Simulation summary

monoclinic Na2HgSiSeTe3 [#8] by PET-OMat-S (machine-learned potential) => G_H 7.98 GPa, Hill-averaged Young's modulus 20.93 GPa, highest Γ-point phonon frequency of the simulation cell 400.2 cm-1, ν_H 0.311, polycrystalline longitudinal sound velocity 2.481 km s⁻¹, speed of sound (shear waves, polycrystal) 1.298 km s⁻¹
orthorhombic ordered Zr2Se0.75S0.25 [#44] by PET-MAD-S 1.6 (machine-learned potential) => G_H 41.57 GPa, Hill-averaged Young's modulus 109.8 GPa, highest Γ-point phonon frequency of the simulation cell 275.1 cm-1, alloy formation enthalpy from the P63/mmc parent compounds Zr2S and Zr2Se 6.979 meV atom⁻¹, ν_H 0.321, polycrystalline longitudinal sound velocity 4.971 km s⁻¹
rhombohedral BaSrZr2O6 [#146] by rigid-ion Morse (force field) => G_H 44.59 GPa, Hill-averaged Young's modulus 117.6 GPa, highest Γ-point phonon frequency of the simulation cell 757.0 cm-1, alloy formation enthalpy from the R-3 parent compounds SrZrO3 and BaZrO3 2.926 meV atom⁻¹, ν_H 0.319, polycrystalline longitudinal sound velocity 5.687 km s⁻¹
hexagonal Zr4AuSnC2 [#187] by MACE-MPA-0 (machine-learned potential) => G_H 67.61 GPa, Hill-averaged Young's modulus 176.0 GPa, elastic tensor component C11 246.4 GPa, elastic tensor component C12 102.8 GPa, elastic tensor component C13 95.31 GPa, elastic tensor component C33 249.5 GPa